Simulation summary

* bare Mo(110) surface, reaction [C5H14NSi]* + Si(OH)(OtBu)3 → OH* + [C5H14NSi]Si(OtBu)3* (Si(OH)(OtBu)3 = tris(tert-butoxy)(hydroxy)silane) at a full inhibitor layer of (dimethylamino)trimethylsilane (bound by SiMe3(NMe2) → SiC5H14N* + ½ H2; 2.0 per nm²), 1.54 nm² surface unit cell: rev-vdW-DF2//r2SCAN+rVV10 (remark: not checked against measurements; from a constrained structure, not a true saddle) TS energy relative to separated reactants 3.25 eV, activation energy from the adsorbed state 3.90 eV
* bare Ru(0001) surface, dicobalt hexacarbonyl tert-butylacetylene adsorbed on a full inhibitor layer of butanethiol (bound by BuSH → C4H9S* + ½ H2; 5.7 per nm²), less one molecule per cell,, surface cell area 1.57 nm², p = 10 Pa: transition-state theory on r2SCAN+rVV10 (remark: not checked against measurements; with estimated vibrations) log10(θ) at adsorption-desorption equilibrium for the intact molecule, 250 °C, reactions ignored -8.4